Calculated properties

We ran DFT (r2SCAN) on V₂Mn [Cmcm, #63] and found that its Θ_CW is -4730 K and its magnon bandwidth is 786 meV.